First-principles data

crystal	system	theory	minimum bond length from adsorbed-species platinum to surface silicon [Å]	shortest bond between an Pt atom of the adsorbate and an Pt atom of the surface [Å]	minimum bond length from adsorbed-species carbon to surface silicon [Å]	largest Pt-C bond length inside the adsorbate [Å]	d_max(C-C) within the adsorbate [Å]
Pt(CH₂CHCH₂)₂ adsorbed on Si-terminated PtSi(011) (axes b < a < c) precovered with 5.7 Cl per nm²	cell cross-section 1.58 nm^2	rev-vdW-DF2	2.36	2.83	1.89	2.41	1.50